First-principles data

r2SCAN meta-GGA run on CuIn₇Nb₈F₄₈ in R-3, #148 finished: heat of formation = -2.99 eV per atom
HSE06+D3 run on ZnBeC₈O₈N₁₂H₂₀Cl₄ in P-1, #2 finished: heat of formation = -0.73 eV per atom
r2SCAN meta-GGA run on BaNi₂Sn₂ in P4/nmm, #129 finished: heat of formation = -0.36 eV per atom
HSE06+D3 run on Li₂CdSnTe₄ in I-4, #82 finished: heat of formation = -0.62 eV per atom